DFT results

- a-Si:H with C_H = 10 at.% (simulation cell: H12Si108), one H2 molecule, at one cell's lowest site, centred 2.51 Å from the nearest atom of the undisturbed glass, closest contact H to H 2.24 Å, at rest: r2SCAN+rVV10 (remark: a learned potential made the glass; bonds of the glass change) total Bader charge of the molecule -0.02 e, bond length r of the molecule 0.750 Å, maximum atomic displacement of the glass 1.49 Å, strain energy stored in the glass 0.23 eV, deformation energy E_def remaining after guest removal 0.23 eV
- Ta2O5 with an amorphous structure, one N2 molecule, at one cell's bottleneck, in a ring of 5 Ta and 5 O atoms, centred 1.86 Å from the nearest atom of the undisturbed glass, closest contact N to O 2.59 Å, at the transition state: r2SCAN+rVV10 (remark: a learned potential made the glass) total Bader charge of the molecule -0.07 e, bond length r of the molecule 1.114 Å, maximum atomic displacement of the glass 0.74 Å, strain energy stored in the glass 0.49 eV
- fluorinated silica glass (SiOF) at 7 at.% F (simulated as Si36F8O68), one NO molecule, at one cell's bottleneck, in a ring of 8 Si and 8 O atoms, centred 2.41 Å from the nearest atom of the undisturbed glass, closest contact N to O 2.66 Å, at the transition state: r2SCAN+rVV10 (remark: the glass is a bond-switching model; the search can miss sites where the gas takes an electron or reacts) total Bader charge of the molecule -0.04 e, molecular spin population as a fraction of that of the isolated molecule 0.99, bond length r of the molecule 1.170 Å, maximum atomic displacement of the glass 0.27 Å, strain energy stored in the glass 0.13 eV
- amorphous Si40C44H60 (SiC:H, [H] = 42 at.%), one CO molecule, at one cell's bottleneck, centred 1.23 Å from the nearest atom of the undisturbed glass, closest contact C to H 1.87 Å, at the transition state: r2SCAN+rVV10 (remark: the glass is a bond-switching model; for the intact gas, which may also react with the glass) total Bader charge of the molecule -0.10 e, bond length r of the molecule 1.146 Å, maximum atomic displacement of the glass 1.33 Å, strain energy stored in the glass 0.39 eV
- hybrid organosilica glass (SiCOH) with CH2 substituted for one in four bridging oxygens (simulation cell Si32C16O48H32), one NO molecule, at one cell's bottleneck, centred 1.82 Å from the nearest atom of the undisturbed glass, closest contact O to H 2.21 Å, at the transition state: r2SCAN+rVV10 (remark: the glass is a bond-switching model; the search can miss sites where the gas takes an electron or reacts) total Bader charge of the molecule -0.02 e, molecular spin population as a fraction of that of the isolated molecule 0.97, bond length r of the molecule 1.166 Å, maximum atomic displacement of the glass 0.67 Å, strain energy stored in the glass 0.13 eV
- organosilica glass (SiCOH) with Si:CH3 = 3:1 (model composition Si30C10O55H30), one Cl2 molecule, at one cell's bottleneck, in a ring of 13 Si and 13 O atoms, centred 1.66 Å from the nearest atom of the undisturbed glass, closest contact Cl to H 2.61 Å, at the transition state: r2SCAN+rVV10 (remark: the glass is a bond-switching model; a lower path may be missing) total Bader charge of the molecule 0.01 e, bond length r of the molecule 1.973 Å, maximum atomic displacement of the glass 2.29 Å, strain energy stored in the glass 0.86 eV
- a-SiO2 with OH:Si = 1:6 (Si36O75H6 cell), one CO2 molecule, at one cell's bottleneck, in a ring of 10 Si and 10 O atoms, centred 2.44 Å from the nearest atom of the undisturbed glass, closest contact C to O 2.59 Å, at the transition state: r2SCAN+rVV10 (remark: the glass is a bond-switching model) total Bader charge of the molecule -0.04 e, maximum intramolecular bond distance 1.168 Å, maximum atomic displacement of the glass 0.24 Å, strain energy stored in the glass 0.17 eV
- BPSG with an atomic ratio B:P:Si = 3:2:14 (modeled as Si28B6P4O75), one N2 molecule, at one cell's bottleneck, in a ring of 5 Si, 1 B, 1 P and 7 O atoms, centred 2.26 Å from the nearest atom of the undisturbed glass, closest contact N to B 2.54 Å, at the transition state: r2SCAN+rVV10 (remark: the glass is a bond-switching model) total Bader charge of the molecule -0.01 e, bond length r of the molecule 1.112 Å, maximum atomic displacement of the glass 0.49 Å, strain energy stored in the glass 0.34 eV